Calculated properties

Calculations on a surface Mo atom (bonded to 10 Mo, and to Mg of the adsorbate; 0.1 Å below the adsorbate-free surface's top heavy atom) beside intact adsorbed MgCp2 on bare Mo(110) surface (adsorbed at a surface density of 0.89 × 10¹⁴ per cm²) with RPBE ΔSCF on r²SCAN+rVV10 geometries (remark: its lab check passed, but had no case like this; partly dissociated, with a bond stretched by over 18%) yield a core-level Mo 3d5/2 binding energy (from the Fermi level, calibrated to one measured line) of 227.45 eV and a core-level Mo 3d5/2 binding-energy shift (relative to the substrate's own line) of -0.45 eV.